According to HSE, luzonite Cu₃AsS₄ has a magnetic moment per atom of 0.0 μB/atom.
At the r2SCAN+rVV10 level, Li₆AlSb₃ (Imm2, No. 44) shows a magnetic moment per atom of 0.0 μB/atom.
At the r²SCAN level, Ta₄W₃ (I4/mmm, No. 139) shows a magnetic moment per atom of 0.0 μB/atom.
According to r²SCAN, TaNi₆Ga (P4/mmm, No. 123) has a magnetic moment per atom of 0.0 μB/atom.
According to GGA-PBE, Mn2Co4GeSi (P4/mmm) has a magnetic moment per atom of 1.2 μB/atom.
At the r²SCAN level, TlBa₂SbO₆ (I4/m, No. 87) shows a magnetic moment per atom of 0.0 μB/atom.
According to r2SCAN+U, MnWF₅ (Cm, No. 8) has a magnetic moment per atom of 0.0 μB/atom.
According to r2SCAN+U, SrLaFe₂O₆ (Cm, No. 8) (remark: the magnetic order is undecided) has a magnetic moment per atom of 0.0 μB/atom.
According to r2SCAN+D4, trichloromethane (Pnma, No. 62) has a magnetic moment per atom of 0.0 μB/atom.
At the r²SCAN level, rubidium calcium trichloride (Pm3̄m, No. 221) shows a magnetic moment per atom of 0.0 μB/atom.
At the r2SCAN+rVV10 level, Rb₃GdBr₆ (C2, No. 5) (remark: the magnetic order is undecided) shows a magnetic moment per atom of 0.7 μB/atom.
According to r2SCAN+rVV10, Na2RuNbO6 (C2/m) has a magnetic moment per atom of 0.0 μB/atom.
At the GGA-PBEsol level, NiV₄S₈ (C2/m, No. 12) (remark: the magnetic order is undecided) shows a magnetic moment per atom of 0.1 μB/atom.
At the r2SCAN+rVV10 level, cubic perovskite RbHgF₃ shows a magnetic moment per atom of 0.0 μB/atom.
According to HSE, TiGeSiO₆ (Ima2, No. 46) has a magnetic moment per atom of 0.0 μB/atom.
According to GGA-PBE, Cs₂PdBi₂ (Cmcm, No. 63) has a magnetic moment per atom of 0.0 μB/atom.